Simulation summary

We ran r2SCAN+rVV10 on a loss peak (mostly the O-H stretch of weakly hydrogen-bonded OH bonded to Si; the lower in wavenumber of 2 such) in the infrared difference spectrum (after less before, reacting groups only, field normal to the surface, 20 cm-1 line width) of the step Mo(CO)6 → Mo(CO)5* + CO on α-cristobalite SiO2(101) with a single-silanol density of 4.9 nm⁻² (1.6 nm² cell) (remark: such values missed their lab check in r2SCAN+rVV10; the product may have lower forms) and found that its harmonic wavenumber is 3693 cm⁻¹.